## AuNb₂Se₄ (space group P3m1)
r2SCAN+rVV10 results
Au 5d partial density of states at the Fermi level per eV per Au atom: 0.054
Nb 4d partial density of states at the Fermi level per eV per Nb atom: 1.24
Se 4p partial density of states at the Fermi level per eV per Se atom: 0.17